Simulation summary

When ordered Ge0.125Sn0.875 (P-43m) is calculated with PBE+D3(BJ), the D(E) averaged from about 0.4 eV below to about 0.4 eV above E_F is 0.100 states/eV per atom.
When ordered SrHf0.5Zr0.25Ti0.25O3 (P4/m) is calculated with DFT-PBEsol, the Γ-point frequency of the computational cell's topmost phonon branch is 837.1 1/cm.
We ran DFT-PBEsol on Cs2RbI3 (I4/mmm) and found that its unit-cell edge length a is 5.338 Å and its c-axis length is 22.59 Å.
We ran SevenNet-0 (machine-learned potential) on an Al-for-Si substitution (site 1 of 4) in GeSi2N4 (Pm) (site fraction 1/8) and found that its substitution energy is 0.9 eV.
When a F-for-H substitution in BaGa2H2 (P-3m1) (site fraction 1/12) is calculated with DFT-PBE, the substitution energy is -3.9 eV.
We ran DFT-PBE on a neutral native Ga interstitial in Ga2AlAs3 (Imm2) (relative to the pure elements, supercell of 30 atoms) (remark: doubtful) and found that its E_form is 2.5 eV.
We ran DFT (LDA) on the (100) surface of InCl (Cmcm) (4.3 Å film) and found that its ionisation energy is 5.7 eV.
When a neutral Li interstitial defect in chalcopyrite CuGaTe2 (relative to the pure elements, supercell of 32 atoms) is calculated with DFT-r2SCAN (remark: doubtful: it includes the strain energy of another functional's geometry), the E_form is -0.2 eV.
When the (110) surface of Ta2RuCo (P4/mmm) (6.4 Å film) is calculated with PET-OMat-S (machine-learned potential) (remark: not the ground state), the E_surf is 2.1 J/m^2.
When a (110) film of WGeSi (about 14 Å thick, with Sn for the outermost Ge) is calculated with DFT-PBEsol, the WF is 4.5 eV.
When M-YTaO4 (010) (thickness t = 16.6 Å) is calculated with SevenNet-l3i5+D3(BJ) (machine-learned potential), the E_surf is 1.6 J/m^2.
When ordered Hf0.5Zr0.5O2 (001) (P2_1) (thickness t = 15.6 Å) is calculated with DFT-PBEsol, the mean NN distance is 2.047 Å, the separation of the film's two opposite outermost atomic planes is 14.88 Å and the minimum nearest-neighbour distance is 1.919 Å.